compound & symmetry & system & functional & min. optical phonon freq. at Γ (imag. as negative) [1/cm] & ε_∞ (isotropic average) & n_∞ (orientational average) \\
\hline
LaYV2O8 & I-4, no. 82 & biaxial ε_∥ = -2%, (100) plane & DFT-PBEsol & 112.1 & 5.108 & 2.260 \\